Simulation summary

As measured, ZnTiO3 (R-3) has a band gap of 3.1 eV.
Task: estimate the HSE06 result for LiNbO3-type ZnTiO3 in R3c.
Answer: calculated E_gap 4.61 eV

Task: estimate the HSE06 result for NaZnCoH6 in #149.
Answer: calculated E_gap 2.76 eV

As measured, Cr3C2 (Pnma) at ambient pressure has a band gap of 0 eV (metallic, no gap).
Q: What does LDA give for Cr3C2 in #62 (at p = 3 GPa)?
A: The calculated E_gap is 0.00 eV.

Q: What does HSE06 give for Ti3C2As in P63/mmc (-3% biaxial strain in the (10-10) plane)?
A: The calculated E_gap is 0.00 eV.

Q: What does HSE06 give for In5AuSb6 in #21?
A: The calculated E_gap is 0.00 eV.

Q: What does HISS give for Pd3Cd in #194?
A: The calculated E_gap is 0.00 eV.

Task: estimate the PBEsol+D3(BJ) result for cubic perovskite RbCaH3 (+2.4% (001) biaxial strain, out-of-plane dimension fixed).
Answer: calculated E_gap 3.04 eV

Q: What does r2SCAN0 give for ZnBi2Se4 in #160?
A: The calculated E_gap is 1.43 eV.

Task: estimate the r2SCAN+D3(BJ) result for Sb2As2Te3 in #6 (at p = 1.5 GPa).
Answer: calculated E_gap 0.00 eV

Q: What does PBEsol give for PuF3 in #194 (remark: doubtful: the gap is so narrow that the bands may be crossed or inverted)?
A: The calculated E_gap is 0.07 eV.

Q: What does r2SCAN give for Ti2Ru3Ni2Al3 in #99?
A: The calculated E_gap is 0.00 eV.

Q: What does PBEsol give for Zr2MnCu in #71 (+3% (001) biaxial strain, out-of-plane dimension fixed)?
A: The calculated E_gap is 0.00 eV.

Q: What does HSE12s give for ScRh2Ga in #63?
A: The calculated E_gap is 0.00 eV.

Q: What does r2SCAN+SOC give for Lu5BiTe4 in #71?
A: The calculated E_gap is 0.00 eV.

Q: What does HSE06 give for kesterite Cu2ZnSnS4 (+2.4% (110) biaxial strain, out-of-plane dimension fixed)?
A: The calculated E_gap is 1.38 eV.

Q: What does DD-r2SCANH give for MgSbTe2I in #12?
A: The calculated E_gap is 1.85 eV.

Experimentally, unstrained PbO (massicot, Pbcm) has a band gap of 2.8 eV.
Q: What does rev-vdW-DF2 give for β-PbO in #57 (biaxially strained by +2.4% in the (100) plane)?
A: The calculated E_gap is 1.99 eV.

Task: estimate the HSE06+D3 result for C8H8O2Te2 in #2.
Answer: calculated E_gap 1.18 eV

Q: What does HSE06+D3(BJ) give for orthorhombic MoF6 (uniaxial [001] strain of -0.75%)?
A: The calculated E_gap is 5.79 eV.

Task: estimate the SOGGA result for Ag7Ge in #225 (+1% (001) biaxial strain, out-of-plane dimension fixed).
Answer: calculated E_gap 0.00 eV

Task: estimate the r2SCAN result for Ag4Ni4Bi in #139 (cell parameters taken from Ag4Cd4Bi).
Answer: calculated E_gap 0.00 eV

Task: estimate the GFN1-xTB (tight binding) result for AgCuCl6 in #148.
Answer: calculated E_gap 0.00 eV

Q: What does HSE06 give for Mg5Ni3O8 in #166 (magnetic moments in a 120° arrangement)?
A: The calculated E_gap is 4.92 eV.

Q: What does HSE06 give for C14H24N2NiO15P4 in #15 (at p = 1 GPa)?
A: The calculated E_gap is 3.98 eV.